Simulation summary

Measurements on MgTiO3 (R-3) find a band gap of 3.7 eV (298 K). geikielite (MgTiO3) (space group R-3) was studied in DFT (r2SCAN), where its band gap energy Eg at room temperature (r2SCAN) equals 3.14 eV.
Experimentally, Cu2CdGeS4 (Pmn21) has a band gap of 2.05 eV (orthorhombic). Within DFT (r2SCAN), wurtzstannite Cu2CdGeS4 is found to have a band gap energy Eg at room temperature (r2SCAN) of 0.68 eV.